Calculated properties

With PBEsol+SOC, we obtain for GaMnIr$_2$ (space group P4/mmm, No. 123) a density of states within about 0.2 eV of the Fermi energy of 0.447 states/eV per atom, a maximum local spin moment of 3.346 μ_B and a max. abs. orbital moment on a single atom of 0.092 μ_B.

With DFT-HSE06, we obtain for TiPdGe (space group P-62m, No. 189) a density of states within about 0.2 eV of the Fermi energy of 0.209 states/eV per atom.

Calculations on Mn$_4$CuC$_2$As (space group P-6m2, No. 187) (using the Mn$_4$AuC$_2$As cell parameters) with DFT-HSE06 (remark: doubtful: a control may not isolate what it is meant to, or may not be quite as described) yield a density of states within about 0.2 eV of the Fermi energy of 0.327 states/eV per atom, a spin polarization ratio near the Fermi energy of 36.62 % and a maximum local spin moment of 3.782 μ_B.

Calculations on ScHf2As (space group Cmcm) with OFR2 yield a density of states within about 0.2 eV of the Fermi energy of 0.879 states/eV per atom.

Calculations on Ti$_5$Al$_4$ (space group I4/mmm, No. 139) with DFT-r2SCAN yield a density of states within about 0.2 eV of the Fermi energy of 0.502 states/eV per atom.

Calculations on SrIn (space group R-3m, No. 166) (R-3m starting geometry) with DFT-PBEsol yield a density of states within about 0.2 eV of the Fermi energy of 0.366 states/eV per atom, an average Fermi velocity of 2.934 10⁵ m/s, a G$_{VRH}$ of 14.49 GPa, a VRH-averaged elastic modulus E of 36.11 GPa, a c$_{11}$ of 46.79 GPa and a c$_{12}$ of 23.05 GPa.

With DFT-r2SCAN, we obtain for Ba$_2$RuZnO$_6$ (space group I4/mmm, No. 139) (using the Sr$_2$RuZnO$_6$ cell parameters) a density of states within about 0.2 eV of the Fermi energy of 0.479 states/eV per atom, a spin polarization ratio near the Fermi energy of 100 %, a G$_{VRH}$ of 83.91 GPa, a VRH-averaged elastic modulus E of 220.3 GPa, a maximum local spin moment of 1.149 μ_B and a Poisson's ratio (Voigt–Reuss–Hill average) of 0.313.

Calculations on V$_3$B$_2$ (space group P4/mbm, No. 127) ((001) in-plane biaxial strain of +1.6%) with vdW-DF-cx yield a density of states within about 0.2 eV of the Fermi energy of 0.403 states/eV per atom.

With DFT-PBEsol, we obtain for ordered AuCd$_{0.5}$Zn$_{0.5}$ (space group I4/mmm, No. 139) a density of states within about 0.2 eV of the Fermi energy of 0.246 states/eV per atom, an average Fermi velocity of 14.44 10⁵ m/s and an energy difference ΔE with respect to the P4/mmm phase of 46.91 meV atom⁻¹.

Calculations on ZrAl3-type Pd$_3$In (space group I4/mmm, No. 139) with DFT-PBEsol yield a density of states within about 0.2 eV of the Fermi energy of 0.511 states/eV per atom.

With DFT (LDA), we obtain for YPd$_2$Zn (space group Pmma, No. 51) a density of states within about 0.2 eV of the Fermi energy of 0.467 states/eV per atom.

With MVS, we obtain for La$_3$AuGa$_5$ (space group P-62m, No. 189) a density of states within about 0.2 eV of the Fermi energy of 0.442 states/eV per atom.

Calculations on YTiF$_6$ (space group Fm-3m, No. 225) with WC yield a density of states within about 0.2 eV of the Fermi energy of 0.897 states/eV per atom, a spin polarization ratio near the Fermi energy of 100 % and a maximum local spin moment of 0.799 μ_B.

With SCAN, we obtain for B2 TiRu (space group Pm-3m) (-0.75% uniaxial strain along [111]) a density of states within about 0.2 eV of the Fermi energy of 0.210 states/eV per atom, an average Fermi velocity of 7.694 10⁵ m/s, an E(ε) − E(0) of 0.928 meV atom⁻¹ and an axial stress under uniaxial loading (tensile positive) of -2.009 GPa.

Calculations on TiNbCo$_2$Si$_4$ (space group P-4m2, No. 115) with WC (remark: doubtful: the average over energy may be far from the value at the Fermi level itself, and can even change the other way) yield a density of states within about 0.2 eV of the Fermi energy of 0.724 states/eV per atom.

Calculations on beta-zirconium monosilicide (space group Cmcm, No. 63) (uniaxially strained by -1% along [001]) with r2SCAN+D3(BJ) yield a density of states within about 0.2 eV of the Fermi energy of 0.248 states/eV per atom, an average Fermi velocity of 5.265 10⁵ m/s, an E(ε) − E(0) of 1.122 meV atom⁻¹ and an axial stress under uniaxial loading (tensile positive) of -2.107 GPa.

Calculations on Pt$_4$CoAl$_5$ (space group P4/mmm, No. 123) (sheared by +4.5% between the [001] and [100] axes) with BLYP yield a density of states within about 0.2 eV of the Fermi energy of 0.367 states/eV per atom, a spin polarization ratio near the Fermi energy of 1.70 % and a maximum local spin moment of 0.686 μ_B.

With DFT-r2SCAN, we obtain for Hf$_5$Ga$_2$Ge$_3$ (space group R-3m, No. 166) a density of states within about 0.2 eV of the Fermi energy of 0.384 states/eV per atom.

Calculations on PbCdSe$_2$ (space group P4/mmm, No. 123) with DFT-PBEsol yield a density of states within about 0.2 eV of the Fermi energy of 0.172 states/eV per atom and an average Fermi velocity of 6.460 10⁵ m/s.

Calculations on SrAgAl$_3$Ga$_3$ (space group P4mm, No. 99) (-1.5% (100) biaxial strain, out-of-plane dimension fixed) with vdW-DF2 yield a density of states within about 0.2 eV of the Fermi energy of 0.243 states/eV per atom.

Calculations on MnCo2 (space group Fd-3m) (on the lattice of TiCo2) with DFT-r2SCAN yield a density of states within about 0.2 eV of the Fermi energy of 0.838 states/eV per atom, a spin polarization ratio near the Fermi energy of -67.73 %, a G$_{VRH}$ of 40.60 GPa, a VRH-averaged elastic modulus E of 113.6 GPa, a c$_{11}$ of 209.4 GPa and a c$_{12}$ of 176.1 GPa.

With DFT-PBEsol, we obtain for Lu$_2$RhCuGe$_4$ (space group Amm2, No. 38) (under uniaxial strain of -3% in the [010] direction, other dimensions fixed) a density of states within about 0.2 eV of the Fermi energy of 0.293 states/eV per atom, an E(ε) − E(0) of 6.762 meV atom⁻¹ and an axial stress under uniaxial loading (tensile positive) of -4.120 GPa.

Calculations on Ru$_2$CoNiAl$_4$ (space group P4mm, No. 99) with vdW-DF3-opt1 yield a density of states within about 0.2 eV of the Fermi energy of 0.598 states/eV per atom.

Calculations on HFeOSe (space group Pm) with revTPSS yield a density of states within about 0.2 eV of the Fermi energy of 0.336 states/eV per atom and a maximum local spin moment of 3.584 μ_B.